At the r2SCAN level, Mo solute atom at the [001] symmetric tilt Σ5 (210) grain boundary in face-centred cubic Rh (on a Rh site at a distance of 1.2 Å from the grain boundary plane, 1 solute atom per 0.81 nm² of boundary) (remark: this method missed its lab check) shows a solute segregation energy, referenced to a substitutional site in bulk Rh (negative values favour segregation) of -0.07 eV.